Relaxed structures from a DFT study of a free-standing (111) film of 8 cation layers cut from non-polar orthorhombic (Pbcn) Hf0.5Zr0.5O2; indexed on a 4.9 × 5.7 × 5.2 Å cell, Hf and Zr in alternate planes, bare

They can include metastable forms, forms that only their symmetry keeps from distorting, and reference structures, such as a clean host or a free molecule. Many lattices were held, and may come from another functional. Learned potentials proposed many of the starting structures, and made any amorphous part.

A film (16 Hf, 64 O and 16 Zr atoms), relaxed in r2SCAN+rVV10:
96
Lattice="7.185 0 0 -3.4089 6.7305 0 0 0 36" pbc="T T F"
O 0.243 2.797 6.994
O 2.506 0.903 7.226
O 4.493 3.41 7.178
O 6.038 0.052 7.43
Hf 0.586 1.08 7.899
Zr 4.245 1.431 7.928
Hf -0.891 3.983 8.156
Zr 2.995 4.71 8.184
O -2.328 5.614 8.536
O 0.953 4.794 8.619
O -1.077 2.186 9.073
O 3.193 2.919 9.23
O 3.955 0.506 9.729
O 1.106 1.147 9.927
O 2.856 5.52 10.127
O -0.918 4.435 10.343
Hf 0.884 5.468 10.676
Zr -2.444 5.887 10.788
Hf 2.887 1.906 10.96
Zr -0.474 2.334 11.078
O 1.376 3.369 11.377
O 4.755 2.273 11.637
O -0.675 6.645 11.807
O -0.039 0.643 12.117
O 4.255 4.873 12.505
O 1.486 5.616 12.74
O -0.596 3.342 13.002
O 2.8 2.17 13.187
Hf 4.646 3.171 13.576
Zr 1.299 3.633 13.633
Hf 3.259 6.328 13.797
Zr 3.311 0.064 13.859
O 5.172 1.077 14.22
O -2.036 6.65 14.466
O 3.105 4.359 14.66
O 0.36 5.129 14.972
O 0.83 2.584 15.333
O 5.267 3.327 15.604
O 3.186 1.083 15.803
O 3.186 6.61 16.016
Hf 1.257 0.88 16.398
Zr 5.083 1.329 16.475
Hf -0.14 4.045 16.631
Zr 3.687 4.505 16.709
O -1.636 5.521 17.064
O 1.75 4.347 17.309
O -0.296 2.065 17.494
O 4.142 2.832 17.816
O 4.603 0.28 18.161
O 1.866 1.034 18.431
O 3.557 5.519 18.643
O -0.218 4.314 18.853
Hf 1.628 5.31 19.234
Zr -1.728 5.77 19.31
Hf 3.64 1.754 19.469
Zr 0.282 2.206 19.541
O 2.145 3.225 19.901
O 5.531 2.048 20.146
O 0.079 6.5 20.324
O 0.735 0.529 20.642
O -2.208 4.712 21
O 2.24 5.466 21.268
O 0.157 3.214 21.483
O 3.567 2.025 21.693
Hf 5.411 3.018 22.076
Zr 2.055 3.482 22.147
Hf 4.019 6.181 22.306
Zr 0.666 6.64 22.368
O 5.941 0.93 22.729
O -1.282 6.511 22.956
O 3.862 4.209 23.183
O 1.082 4.965 23.473
O 1.595 2.456 23.856
O -1.161 3.181 24.113
O 3.957 0.874 24.306
O -3.23 6.461 24.537
Hf 2.015 0.743 24.875
Zr 5.844 1.176 24.971
Hf 0.577 3.908 25.155
Zr 4.44 4.353 25.254
O -0.926 5.39 25.578
O 2.455 4.327 25.806
O 0.472 1.934 26.01
O 4.803 2.611 26.243
O 5.536 0.187 26.721
O 2.654 0.892 26.87
O 4.345 5.098 27.326
O 0.474 4.197 27.374
Hf 2.32 5.089 27.726
Zr -0.962 5.816 27.813
Hf 4.492 1.622 27.984
Zr 0.961 2.003 28.077
O 2.732 3.06 28.481
O -0.972 2.185 28.723
O 0.883 6.385 28.763
O 1.378 0.315 29.006

A film (16 Hf, 64 O and 16 Zr atoms), relaxed in r2SCAN+rVV10:
96
Lattice="7.185 0 0 -3.4089 6.7305 0 0 0 37.5" pbc="T T F"
O 6.101 1.624 6.978
O 1.786 1.379 7.227
O 0.597 6.045 7.281
O 3.925 5.584 7.722
Hf 0.387 2.604 7.941
Hf -1.255 6.284 7.941
Zr 5.627 0.068 8.099
O -1.154 4.099 8.138
Zr 4.083 3.509 8.367
O 2.033 3.717 8.777
O 4.234 1.592 9.017
O -0.053 1.347 9.377
O -1.056 6.399 9.921
O 1.827 6.171 10.182
O 4.142 4.102 10.314
Hf 2.102 4.291 10.85
Hf 3.869 0.908 10.901
O 0.14 3.712 10.954
O 2.26 2.149 11.268
Zr 0.271 1.534 11.361
Zr -1.439 4.919 11.361
O 5.421 1.789 11.874
O -2.908 6.38 12.063
O -0.038 6.215 12.341
O 2.397 4.465 12.894
O -1.92 4.264 13.269
O 0.323 2.178 13.429
O 3.536 1.803 14.014
Hf 5.518 2.358 13.964
Hf 3.801 5.726 13.959
O 5.634 0.232 14.314
Zr 1.936 3.017 14.343
Zr 0.208 6.371 14.364
O -1.795 6.595 14.904
O 0.496 4.496 15.087
O 3.355 4.31 15.377
O 5.781 2.559 15.971
O 1.474 2.361 16.289
O 3.718 0.276 16.452
Hf 1.732 0.464 16.996
Hf 0.034 3.821 16.991
O 3.527 6.626 17.048
O -1.554 5.056 17.344
Zr 5.327 1.089 17.403
Zr 3.624 4.457 17.399
O 1.613 4.695 17.941
O 3.892 2.582 18.132
O -0.422 2.402 18.415
O 1.997 0.651 19.006
O 4.875 0.451 19.339
O 3.713 5.096 19.487
Hf 3.432 1.915 20.036
Hf 1.727 5.279 20.034
O -0.256 4.719 20.088
Zr -0.16 2.543 20.435
O 1.848 3.149 20.384
Zr -1.867 5.914 20.441
O 5.017 2.786 20.977
O 0.109 0.673 21.177
O 2.976 0.493 21.454
O 1.997 5.472 22.044
O -2.325 5.266 22.379
O -0.063 3.193 22.526
O 3.15 2.811 23.115
Hf 5.139 3.364 23.067
Hf 3.42 6.723 23.088
O 5.248 1.238 23.411
Zr 3.241 0.646 23.472
Zr 1.551 4.011 23.472
O 1.228 0.878 24.008
O 0.091 5.496 24.194
O 2.95 5.325 24.527
O 5.374 3.56 25.084
O 1.068 3.37 25.401
O 3.323 1.284 25.555
Hf 1.323 1.472 26.085
Hf -0.399 4.788 26.062
O 6.528 0.912 26.182
O -1.934 6.066 26.459
Zr 4.892 2.098 26.562
Zr 3.279 5.463 26.577
O 1.171 5.688 27.081
O 3.506 3.601 27.281
O -0.817 3.414 27.537
O 1.623 1.705 28.065
O 4.481 1.447 28.467
O 3.293 6.095 28.634
Hf 1.267 6.212 28.997
Hf 3.084 2.972 29.312
O -0.666 5.724 29.396
Zr -0.649 3.513 29.545
Zr 1.169 0.468 29.565
O 1.441 4.209 29.662
O 4.676 3.783 30.146
O -0.266 1.695 30.252
O 2.559 1.518 30.522
